- ordered Mg0.25Zn0.75Se (P-43m), P interstitial (P_{i}), an ordered alloy: DD-RSH-CAM (remark: a lower state may be missing; a charge may not be stable; this method missed its lab check) transition level ε(+/0) measured from the VBM 1.98 eV, transition level ε(+/0) measured down from the CBM 1.39 eV, transition level ε(0/-) measured from the VBM 2.04 eV, transition level ε(0/-) measured down from the CBM 1.33 eV
- fourth intermediate in the aqueous cleavage of the Si-O bond of SiF3-OSiH3 (a cluster model of SiO2) by F⁻, 4 further explicit waters, etchant at 1 mol/L, associative path; at this point: adduct: ωB97M-V/SMD//B3LYP-D4 Wiberg bond index (WBI) for the Si-O bond to the departing group 0.35, IAO atomic charge at the Si centre 1.97 e, leaving-oxygen IAO charge -0.84 e
- bare tetragonal SrTiO3(001), TiO2-ended, ordered monolayer of the amine C4H11N (R-NH2 → RNH2*, R = butyl), 4.95 molecules per nm², 3 per cell: BEEF-vdW on rev-vdW-DF2 geometries (remark: not checked against measurements) energy change per molecule on reaction of the gas with the uncoated surface (negative if energy is released) -1.00 eV
- near-interface O interstitial in Al2O3/Si(001), 0.5 Å into the amorphous Al2O3 from interface 2, the lower (001) face of Si against Al2O3, bonded to 2 Si at charge 0, bonded to 3 Al at charge -2, Fermi level at the VBM of Si, against O2 molecules: HSE06 (remark: one site in one model; includes a wider rearrangement of the stack; the defect moves or rebonds away from this site; not converged with the cell's size; its depth differs with its charge; not checked against measurements) E_f (q = -2) -0.94 eV
- the reaction HCN* → CN* + H* on Al-terminated NiAl(100): rev-vdW-DF2 stretched C-H bond length in the TS geometry (bond breaking) 1.81 Å, abs(ν_imag) at the TS, rigid slab 563 cm⁻¹, net Bader charge of the adsorbate at the transition state -2.14 e, zero-point energy contribution to the forward activation barrier -0.16 eV
- gas-phase ion-pair formation e⁻ + Ru(CO)4(NCMe) → Ru(CO)3(NCMe)⁻ (rearranged) + CO⁺ + e⁻, NCMe: acetonitrile: B2GP-PLYP-D3(BJ)//ωB97X-D3(BJ) (remark: not checked against measurements) thermochemical threshold at 0 K 14.13 eV
- diamond(111), with one H on each top C atom, Cl atom (in ClMoO2; bonded to Mo) of the adsorbed product of the step C-H* + MoO2Cl2 → C-MoO2Cl* + HCl, coverage 1.14 per nm²: r2SCAN on r2SCAN+rVV10 geometries (remark: the product may have lower forms) Q_Bader of Cl (ground state) -0.53 e
- amorphous Ga-Zn oxide (Ga:Zn = 1:1), O atom (bonded to 2 Ga and 1 Zn; 2.82 Å from the defect) at interstitial H (charge -1; as a hydroxyl; nearest metals Zn at 2.4 Å, Zn at 2.5 Å, Ga at 2.6 Å, Ga at 2.8 Å and Zn at 3.0 Å): LAK on r2SCAN geometries (remark: such values missed their lab check; a learned potential made the glass; metals trap two of the electrons; includes a lasting rearrangement of the glass) ¹⁷O quadrupolar coupling constant C_Q 4.41 MHz
- reaction HCl* → Cl* + H* on Al-terminated Al3Ta(110) precovered with 8.6 Cl per nm², 1.4 nm² cell: harmonic transition-state theory on RPBE//rev-vdW-DF2 (remark: the surface itself rearranges; the layer has a lower arrangement that the search missed; may include a further rebuilding of the surface) base-10 logarithm of the forward reaction rate constant in s⁻¹ at 200 °C -0.1, base-10 logarithm of the forward reaction rate constant in s⁻¹ at 300 °C 2.0, base-10 logarithm of the forward reaction rate constant in s⁻¹ at 400 °C 3.5
- 4H-SiC substrate with its polar faces covered by nitrided SiO2, C atom (bonded to 1 H at 1.11 Å and 3 Si at 1.84 to 1.88 Å; bonded to the added H; 1.1 Å into the 4H-SiC from the interface at the C face (000-1) of 4H-SiC) at interstitial H (charge -1; 2.1 Å into the 4H-SiC from the interface at the C face (000-1) of 4H-SiC) in a stack: HSE06 ΔSCF (remark: atoms' shifts narrowly missed their lab check; one small model of the interface) defect-induced shift in the C 1s binding energy of the same atom -2.85 eV
- amorphous InGaZnO4 surface model (OH coverage = 6.9 nm⁻²), band of the skeletal bend at Si bonded to Cl, two O and Si (mixed with the symmetric Si-Cl stretch of Cl bonded to Si; one mode per cell) at the reacting site after the step O-Si(SiCl3)Cl2* + H2O → O-Si(SiCl3)Cl(OH)* + HCl (earlier: Si2Cl6 binds at O-H and loses Cl as HCl; SiCl3 = trichlorosilyl), 1.2 nm² cell: rev-vdW-DF2 (remark: such values missed their lab check in r2SCAN+rVV10; one small patch, and a learned potential made the glass; the product may have lower forms) wave number (harmonic) 401 cm⁻¹
- a-InGaO (In:Ga = 2:1), In atom (bonded to 6 O; to 5 O without the defect; 3.99 Å from the defect) at interstitial H (charge -1; as H on metal; nearest metals In at 1.8 Å, In at 2.0 Å, Ga at 2.4 Å, Ga at 3.3 Å and Ga at 3.6 Å): r2SCAN (remark: such values missed their lab check, which had only other elements; a learned potential made the glass; usually not the lowest form at this charge) ¹¹⁵In quadrupole coupling C_Q (eQV_zz/h) 245 MHz, η_Q 0.39
- homogeneous gas reaction BBr3 + GeH3 → BBr2 + GeH3Br (abstraction route): ωB97M-V//ωB97X-D3(BJ) ΔH_rxn at 298 K 73.1 kJ/mol, Δ_rG(100 °C, 1 bar) 67.4 kJ/mol, Δ_rG(200 °C, 1 bar) 65.9 kJ/mol, Δ_rG(300 °C, 1 bar) 64.4 kJ/mol, Δ_rG(400 °C, 1 bar) 63.0 kJ/mol
- amorphous Zr2Al2O7 network, reaction Zr-O + NH3 → Zr-NH2 + H-O of one molecule with one Zr-O bond, at one 2.17 Å bond picked as typical, with the attacked Zr bonded to 8 O, and the leaving O to 1 Al and 2 Zr at angles of 97° and 112° to the bond, with the molecule beside it, before it reacts: r2SCAN+rVV10 (remark: a learned potential made the glass; other bonds change too) net Bader charge of the zirconium atom under attack 2.66 e, net Bader charge on the departing O -1.44 e, QTAIM charge of the molecule's N atom -1.46 e, q_Bader(transferred H) 0.46 e
- reaction H2O* + O* → 2 OH* on Ru/Si-terminated CsCl-type RuSi(110) precovered with 14.4 Si per nm², 0.97 nm² cell: rev-vdW-DF2 (remark: this method missed its lab check on clean surfaces' barriers; the surface itself rearranges) activation energy relative to the separately adsorbed reactants 0.38 eV
- monolayer of In2SSe2 adopting the α-In2Se3 structure, layer sequence Se–In–S–In–Se from top to bottom, relaxed from a polar start, fourfold metal below and sixfold above: r2SCAN+rVV10 (remark: not checked against measurements) VB edge position at Γ relative to E_vac on the upper side -6.748 eV, E_CBM at Γ w.r.t. the vacuum above the top surface -5.466 eV
- monoclinic Ga2O3, C–Ca complex (CO–CaGa), charge 0, spin 1/2, on the O site with 3 Ga at a mean 1.91 Å and the Ga site with 6 O at a mean 2.00 Å, about C1 symmetry, nucleus: Ga with 6 O at 1.90 to 2.08 Å, 4.45 Å from the atom with the most spin: HSE06 (remark: the isotropic part lacks core polarization) isotropic hyperfine parameter a(⁶⁹Ga) 20.6 MHz, b(⁶⁹Ga) (axial hf term, A∥ = a + 2b) 1.31 MHz
- the reaction Ti(CH3)Cl3* + H* → Ti(CH3)Cl2* + HCl* on Si-terminated C49-TiSi2(021) (axes a < c < b): harmonic transition-state theory on RPBE//rev-vdW-DF2 (remark: an adsorbed state has a lower form, perhaps behind a barrier; only an estimate, as no saddle converged) log10(k_f/s⁻¹) at 200 °C, per site at unit coverages -3.3, log10(k_f/s⁻¹) at 300 °C, per site at unit coverages -0.6, log10(k_f/s⁻¹) at 400 °C, per site at unit coverages 1.4
- a-GaZnO (Ga:Zn = 1:2), O atom (bonded to 2 Ga and 1 Zn; 2.42 Å from the defect) at an O vacancy holding two H (charge +2; as one H on metal and a hydroxyl; the missing O was bonded to 1 Ga and 3 Zn; nearest metals Ga at 1.7 Å, Zn at 2.1 Å, Zn at 2.3 Å, Zn at 2.9 Å and Ga at 3.4 Å): LAK on r2SCAN geometries (remark: such values missed their lab check; a learned potential made the glass) ¹⁷O quadrupolar coupling constant C_Q 5.03 MHz
- oxygen vacancy in amorphous In–Sn–Zn–O (In:Sn:Zn = 4:1:1), mean over sites: DD-PBE0 (remark: a learned potential made the glass; not checked against measurements; some of its traps are shallow in r2SCAN, and may ionise in a larger cell; leaves out sites that trap nothing; at some sites another trap is over 1 eV lower) transition level ε(2+/0) measured down from the CBM -0.38 eV, energy of the conduction band minimum relative to the (+2/0) transition level, after any downhill hop at each charge -0.55 eV, thermodynamic +2/0 transition level measured down from the CBM, both charges on a single site 0.00 eV
- TaC (Fm-3m), vacancy-mediated Fe diffusion, on Ta's site, paired with a vacancy of Ta: r2SCAN QTAIM charge of Fe in the ground-state configuration 1.15 e, local magnetic moment on Fe in the most stable configuration 3.23 μB, defect relaxation volume in the ground state -4.0 Å3, shortest Fe–C interatomic distance in the most stable configuration 2.20 Å
- single adsorbed Bi atom on θ-TaN(0001) bearing a full NH layer at the next N positions: transition-state theory on rev-vdW-DF2 (remark: the same calculation in r2SCAN+rVV10 missed its lab check on barriers; it may desorb before it hops; it has partly or wholly broken a bond of the surface; an idealized termination; the prefactor is assumed, and may be tenfold off) hopping rate per path in the easiest direction at 25 °C 2.8e-08 s⁻¹, hopping rate per path in the easiest direction at 100 °C 0.00043 s⁻¹, hopping rate per path in the easiest direction at 250 °C 27 s⁻¹, hopping rate per path in the easiest direction at 400 °C 14000 s⁻¹
- monoclinic HfO2, C–Sc complex (CO–ScHf), charge +2, spin 1/2, on the O site with 3 Hf at a mean 2.08 Å, about C1 symmetry, nucleus: Sc with 6 O at 2.04 to 2.24 Å and 1 C at 2.65 Å, part of the defect, 2.65 Å from the atom with the most spin: DD-PBE0 on HSE06 geometries (remark: transition-metal guests' couplings missed their lab check) isotropic ⁴⁵Sc hyperfine coupling constant A_iso -3.46 MHz, b(⁴⁵Sc) (where A_∥ = a + 2b) -0.66 MHz
- diamond cubic Si (Fd-3m), Al on Si's site next to interstitial C, net spin 1 μB at charge 0 and 0 μB at charge -1, in a metastable form at charge -1: r2SCAN (remark: such values missed their lab check) free-to-bound emission linewidth at 0 K (hole capture in charge state -1) 0.11 eV
- free-standing monolayer 1H-MoS2 at 6% biaxial tension with two S vacancies, one in each face and as close as possible, plus one adsorbed Ta atom: r2SCAN+rVV10 (remark: not checked against measurements; leaving the opening costs more) trans-sheet penetration energy barrier measured from the as-landed position 1.31 eV
- WC (P-6m2), Sb migration by the vacancy mechanism, on C's site, paired with a vacancy of C: r2SCAN (remark: not checked against measurements) solute–vacancy binding enthalpy at 0 K (positive when the pair is bound) 0.26 eV
- monoclinic ZrO2, Cl–F complex (ClO–FO), charge -1, spin 1/2, on the O site with 3 Zr at a mean 2.09 Å and the O site with 3 Zr at a mean 2.09 Å, about C1 symmetry, nucleus: Zr with 7 O at 2.06 to 2.29 Å, 3.26 Å from the atom with the most spin: DD-PBE0 on HSE06 geometries (remark: this charge is never the stable one) site spin magnetisation (Voronoi-cell integration) 0.082 electrons
- hydroxylated rutile SnO2(110), with 4.7 terminal OH and 4.7 bridging OH per nm², reaction O-H* + SnEt4 → O-SnEt3* + C2H6 (first ligand exchange), 1.29 nm² cell: RPBE//r2SCAN+rVV10 (remark: not checked against measurements; other bonds change too; sensitive to the slab's thickness) overall reaction energy, from separated reactants to separated products -0.37 eV, energy change from separated reactants to products still adsorbed on the surface -0.15 eV, product desorption energy -0.22 eV
- elementary step Si(CH3)3* + * → Si(CH3)2* + CH3* on Co(0001): rev-vdW-DF2 stretched Si-C bond length in the TS geometry (bond breaking) 2.22 Å, abs(ν_imag) at the TS, rigid slab 162 cm⁻¹, net Bader charge of the adsorbate at the transition state 0.07 e, zero-point energy contribution to the forward activation barrier -0.04 eV
- otherwise clean Ge(001)-2×1 under −3.0% in-plane strain, reaction SiH2* → SiH* + H* (decomposition of an adsorbed fragment; the group's H moves to a surface Ge atom that is bonded to its site) bridging neighbouring atoms of two dimers in one row (Ge and Ge), 2.41 nm² cell: rev-vdW-DF2//r2SCAN+rVV10 (remark: not checked against measurements) ΔE_rxn, product at the best site found -0.07 eV
- Ge atom dissolved interstitially in amorphous MoN, relaxed from the largest voids, mean over sites: RPBE on r2SCAN geometries (remark: the same calculation in r2SCAN missed its lab check; a learned potential made the glass; an estimate, as the glass settled further at some sites; single hops understate the barrier to diffusion) E_sol(TS) of the lowest-barrier hop, ref. bulk Ge 2.69 eV
- V_N–H complex near the HfO2/GaN(0001) interface, 1.5 Å into the GaN from interface 1, the Ga face, (0001), of GaN against HfO2: HISS (remark: one site in one model; includes a wider rearrangement of the stack; its depth differs with its charge; the same calculation in HSE06 missed its lab check) E_t − E_v (0/-2), GaN 3.87 eV